Formula & Case & Functional & Remark & Result \\
\hline
non-crystalline In-Zn oxide of metal composition In:Zn = 1:2 & H atom (neighbours Zn at 1.82 Å (which has 3 O), In at 1.95 Å (4 O), In at 2.17 Å (5 O); nearest O at 2.73 and 2.76 Å) at an O vacancy holding two H (charge +1; as two H on metals; the missing O was bonded to 2 In and 2 Zn; nearest metals Zn at 1.9 Å, In at 2.1 Å, In at 2.3 Å, Zn at 3.0 Å and Zn at 3.4 Å) & r2SCAN & a learned potential made the glass; this form is never the stable one in HSE06 & N$_s$↑ − N$_s$↓ in the atom's PAW sphere 0.006 electrons \\
a-InGaZnO$_4$ at a low density of 5.24 g/cm³ & O atom (neighbours Zn at 1.90 Å (which has 4 O), In at 2.02 Å (4 O), In at 2.18 Å (6 O); 2.43 Å from the defect) at interstitial H (charge 0; as H on metal; nearest metals Zn at 1.8 Å, In at 2.4 Å, Zn at 2.6 Å, In at 2.7 Å and Zn at 2.8 Å) & r2SCAN & a learned potential made the glass; the structure isn't a minimum in HSE06; this form is never the stable one in HSE06 & N$_s$↑ − N$_s$↓ in the atom's PAW sphere 0.003 electrons; on-site p spin magnetisation within the PAW radius 0.150 electrons \\